Calculated properties

According to r²SCAN, RbBiSTe (space group R3m) has a theoretical density of 5.589 g cm⁻³, an avg. NN distance rNN of 3.068 Å, a lattice parameter a of 4.371 Å, a cell parameter along the c axis of 24.46 Å and an average Rb-site bond length (3 nearest neighbors) of 3.312 Å.
At the HSE12s level, CdHg4SeTe4 (space group R3m) (+4.5% (11-20) biaxial strain) shows an E_strain of 30.02 meV atom⁻¹ and a mean in-plane stress σ∥ (positive = tensile) of 2.890 GPa.